Calculated properties

trigonal Mg3Y3Au2Al (space group P31m), calcium-on-magnesium substitution, substitution level 1/9 by DFT (r2SCAN) => density of states within about 0.4 eV of the Fermi level 0.586 states/eV per atom
tetragonal TiNbGe (space group I4/mmm), tungsten-on-niobium substitution, substitution level 1/10 by HSEsol => density of states within about 0.4 eV of the Fermi level 0.410 states/eV per atom
Cd3Zn5S5Se3 (space group Cm), P substituting for Se (next to 2 Cd and 2 Zn), 1 in 6 by r2SCAN+D3(BJ)-ATM => substitution energy 2.08 eV
tetragonal Zr2Ni2Sn (space group P42/mnm), (100) facet, 14.0 Å thick by vdW-DF (remark: doubtful: it includes the strain energy of another functional's geometry) => surface energy 1.78 J/m2
BaTiS4 (space group C2/c) by hybrid DFT (HSE06) => calculated smallest direct gap 2.467 eV
FePd3Au (space group C2/c), (001) surface, 6.7 Å film by DFT (r2SCAN) => calculated band gap 0.00 eV
cubic Rb2AcOsO6 (space group Fm-3m), barium-on-rubidium substitution, substitution level 1/8 by DFT (r2SCAN) (remark: doubtful) => substitution energy -2.83 eV
rhombohedral KB2SbO6 (space group R-3), neutral interstitial copper, 40-atom simulation cell by DFT (r2SCAN) => largest shift of a host atom 0.383 Å